First-principles data

| compound | space group | case | functional | remark | result |
|---|---|---|---|---|---|
| m-HfO2 | - | Y replacing Hf neighboring the Cu interstitial (Y_{Hf}–Cu_{i}), charge state -2 | r2SCAN | such values missed their lab check | initial-state ΔBE(O 1s) vs. defect-free crystal (single atom at r = 1.6 Å from defect center) -0.41 eV; initial-state ΔBE(O 1s) vs. defect-free crystal (single atom at r = 1.9 Å from defect center) -0.41 eV; average change in oxygen 1s binding energy from its perfect-crystal value for 2 atoms 2.3 Å from the defect center (initial-state approximation) -0.62 eV; initial-state ΔBE(O 1s) vs. defect-free crystal (single atom at r = 2.6 Å from defect center) 0.26 eV; initial-state ΔBE(O 1s) vs. defect-free crystal (single atom at r = 3.1 Å from defect center) -0.79 eV; average change in oxygen 1s binding energy from its perfect-crystal value for 2 atoms 3.3 Å from the defect center (initial-state approximation) -0.53 eV |
| HfZrO4 | Pc | F on O's site next to La on Hf's site, polar orthorhombic phase, Hf and Zr in alternate (001) planes, charge -2, on the O site with 2 Zr at 2.04 to 2.16 Å and 1 Hf at 2.13 Å | r2SCAN | such values missed their lab check | initial-state ΔBE(O 1s) vs. defect-free crystal (single atom at r = 2.2 Å from defect center) -0.37 eV; initial-state ΔBE(O 1s) vs. defect-free crystal (single atom at r = 2.3 Å from defect center) -0.19 eV; initial-state ΔBE(O 1s) vs. defect-free crystal (single atom at r = 2.4 Å from defect center) -0.58 eV; initial-state ΔBE(O 1s) vs. defect-free crystal (single atom at r = 2.6 Å from defect center) -0.49 eV; initial-state ΔBE(O 1s) vs. defect-free crystal (single atom at r = 2.8 Å from defect center) -0.54 eV; initial-state ΔBE(O 1s) vs. defect-free crystal (single atom at r = 3.2 Å from defect center) -0.11 eV |
| monoclinic ZrO2 | - | Al replacing Zr neighboring Al replacing Zr (AlZr–AlZr), charge state -2 | r2SCAN | such values missed their lab check | initial-state ΔBE(O 1s) vs. defect-free crystal (single atom at r = 1.2 Å from defect center) -0.96 eV; initial-state ΔBE(O 1s) vs. defect-free crystal (single atom at r = 2.0 Å from defect center) -0.59 eV; initial-state ΔBE(O 1s) vs. defect-free crystal (single atom at r = 2.1 Å from defect center) -0.55 eV; initial-state ΔBE(O 1s) vs. defect-free crystal (single atom at r = 2.4 Å from defect center) -0.49 eV; initial-state ΔBE(O 1s) vs. defect-free crystal (single atom at r = 2.7 Å from defect center) -0.67 eV; average change in oxygen 1s binding energy from its perfect-crystal value for 2 atoms 2.9 Å from the defect center (initial-state approximation) -0.54 eV |
| cubic Y2O3 | Ia-3 | Ge replacing Y neighboring Ge replacing Y (GeY–GeY), net charge +2, at the Y lattice position having 6 O atoms 2.25 to 2.33 Å away | r2SCAN | such values missed their lab check | initial-state ΔBE(O 1s) vs. defect-free crystal (single atom at r = 1.4 Å from defect center) 1.07 eV; initial-state ΔBE(O 1s) vs. defect-free crystal (single atom at r = 1.5 Å from defect center) 1.11 eV; initial-state ΔBE(O 1s) vs. defect-free crystal (single atom at r = 2.5 Å from defect center) 1.46 eV; initial-state ΔBE(O 1s) vs. defect-free crystal (single atom at r = 2.6 Å from defect center) 1.49 eV; average change in oxygen 1s binding energy from its perfect-crystal value for 2 atoms 2.7 Å from the defect center (initial-state approximation) 1.46 eV; initial-state ΔBE(O 1s) vs. defect-free crystal (single atom at r = 3.4 Å from defect center) -0.01 eV |
| beta-Ga2O3 | - | S replacing O neighboring Zn replacing Ga (SO–ZnGa), +3 charge state, on the gallium site coordinated by 6 O at 1.94 to 2.08 Å and the oxygen site coordinated by 4 Ga at 1.87 to 2.07 Å | r2SCAN | such values missed their lab check | initial-state ΔBE(O 1s) vs. defect-free crystal (single atom at r = 3.7 Å from defect center) 0.86 eV; initial-state ΔBE(O 1s) vs. defect-free crystal (single atom at r = 4.0 Å from defect center) 1.03 eV |